First-principles data

4H-SiC with SiO2 films on its polar faces, added C atom (bonded to 1 C at 1.47 Å and 3 Si at 1.78 to 1.84 Å; 6.6 Å into the 4H-SiC from the interface at the Si face (0001) of 4H-SiC) at interstitial C (charge -2; 6.6 Å into the 4H-SiC from the interface at the Si face (0001) of 4H-SiC) in a stack
functional: HSE06
remark: one small model of the interface
intrinsic-atomic-orbital (IAO) charge of C (ground state): -0.90 e